Simulation summary

We ran r2SCAN ΔSCF on r2SCAN+rVV10 geometries on a surface Zn atom (bonded to 3 O, and to O of the adsorbate; 1.4 Å below the adsorbate-free surface's top heavy atom) beside the adsorbed product of the step O-InMe2* + H2O → O-InMe(OH)* + CH4 (earlier: InMe3 binds at O-H and loses Me as CH4) on hydroxylated wurtzite ZnO(0001), with 5.6 bridging OH per nm² (coverage 0.92 per nm²) (remark: its lab check passed, but had no case like this; the slab has an unscreened polarization field; the product may have lower forms) and found that its final-state (screening) part of the Zn 2p3/2 shift (relative to the substrate's own line) is 0.16 eV.